Calculated properties

At the r²SCAN+rVV10 level, an M-phase (P21/c) HfO2 (-101) film with 8 layers of metal ions and vacuum on both sides (O → 2 Cl substitution, 1 per 35 Å² on each side) (remark: not checked against measurements) shows an average bond length d of surface Cl atoms with 1 cation neighbor of 2.36 Å, an average net Bader charge of Cl with 1 cation neighbor at the surface of -0.62 e, a ⟨d_M–Cl⟩ for surface μ_2-Cl of 2.58 Å, an avg. Bader charge of surface Cl (CN = 2) of -0.66 e, a ⟨d_M–O⟩ for surface μ_3-O of 2.08 Å and an avg. Bader charge of surface O (CN = 3) of -1.29 e.